Simulation summary

Crystal, Case, Theory, Remark, Result
pristine monoclinic HfO₂(001), "surface O atom (bonded to 2 Hf, and to Si of the adsorbate; level with the adsorbate-free surface's top heavy atom) beside reacted SiH3(NiPr2) (split into C6H16NSi (on Hf and O) and H (on Hf)), coverage 0.95 per nm²", PBEsol ΔSCF on r2SCAN+rVV10 geometries, "its lab check passed, but had no case like this; the surface is metastable, as it has a lower form; other products may be lower", "core-level O 1s binding energy (from the vacuum level of the adsorbate-free surface, calibrated to one measured line) 537.16 eV; core-level O 1s binding-energy shift (relative to the substrate's own line) 0.97 eV"
α-cristobalite SiO₂(101) with 4.9 Q³ silanols/nm², "surface O atom (bonded to Si, and to Ga of the adsorbate; 0.3 Å below the adsorbate-free surface's top heavy atom) beside the adsorbed product of the step O-Ga(NMe2)2* + H → O-Ga(NMe2)* + HNMe2 (earlier: Ga(NMe2)3 monomer binds at O-H and loses NMe2 as HNMe2), coverage 0.61 per nm²", r2SCAN ΔSCF on r2SCAN+rVV10 geometries, "its lab check passed, but had no case like this; the product may have lower forms", "core-level O 1s binding energy (from the vacuum level of the adsorbate-free surface, calibrated to one measured line) 536.49 eV; core-level O 1s binding-energy shift (relative to the substrate's own line) -1.48 eV; initial-state part of the O 1s shift (relative to the substrate's own line) -0.83 eV; final-state (screening) part of the O 1s shift (relative to the substrate's own line) -0.65 eV"